* TiIrRhIn [I-4m2]: PET-OMAD-S (machine-learned potential) minimum optical phonon frequency ω_min at the Γ point (imaginary modes negative) 137.9 1/cm
* ZrNi2Cu [I4/mmm, no. 139]: HSE06 minimum optical phonon frequency ω_min at the Γ point (imaginary modes negative) 141.7 1/cm